First-principles data

At the r²SCAN+rVV10 level, the tetragonal polymorph of ZrO$_{2}$ (P42/nmc) with 12.5% of its cation sites taken by Sc and 6.25% by Mo (zero external stress, random alloy modelled by one Zr$_{26}$Sc$_{4}$Mo$_{2}$O$_{64}$ SQS) shows an effective coordination number of Sc of 6.7, a mean bond length of Sc of 2.174 Å, an effective coordination number of Zr of 6.7, a mean bond length of Zr of 2.154 Å, an effective coordination number of Mo of 4.2 and a mean bond length of Mo of 1.812 Å.